Computed values

r2SCAN+rVV10 predicts that a sheet of W₂MoS₃Se₃ (space group Cm) (1-layer) (remark: doubtful) has an electron affinity of 4.0 eV.

r2SCAN gives a sheet of MoSeTe (space group P-3m1) (1 layer) (remark: doubtful) an electron affinity of 4.3 eV.

PBE gives a hydrogen substitutional on oxygen (2-fold site) in InGaO₃ (space group R32) (4.17% H substitution) a computed widest gap near the Fermi level of 1.774 eV and a computed gap between filled and empty levels of 0.000 eV. Measurements on undoped InGaO3 (β-Ga2O3 type, C2/m) find a band gap of 3.3 eV (approximate).

PBE predicts that Cu₆AlSn (space group Pmm2) has a density of states within about 0.4 eV of the Fermi level of 0.278 states/eV per atom.